Task: estimate the r2SCAN+rVV10 result for the reaction O-Hf(OiPr)3* → O-HfH(OiPr)2* + Me2C=O (β-hydride elimination; following O-H* + Hf(OiPr)4 → O-Hf(OiPr)3* + iPrOH; the grafted Hf is bonded to one O and one OH of the surface) on α-cristobalite SiO$_2$(101) with a single-silanol density of 4.9 nm⁻² (1.63 nm² supercell).
Answer: saddle-point distance R(Hf···H) of the bond formed in the reaction 1.98 angstrom, saddle-point distance R(C···H) of the bond broken in the reaction 2.23 angstrom and saddle-point distance R(Hf···O) of the bond broken in the reaction 2.21 angstrom